Calculated properties

| Crystal | Case | Theory | Remark | W 4f7/2 core-level binding energy relative to E_F (calibrated against one experimental peak) [eV] | ΔBE(W 4f7/2) vs. the substrate peak [eV] |
|---|---|---|---|---|---|
| bare W(110) | surface W atom (bonded to 10 W, and to F of the adsorbate; level with the adsorbate-free surface's top heavy atom; one of 5 alike) beside reacted SF6 (split into FS (on W) and 5 × F (on W)), coverage 0.88 per nm² | PBEsol ΔSCF on r²SCAN+rVV10 geometries | its lab check passed, but had no case like this; other products may be lower | 31.36 | -0.03 |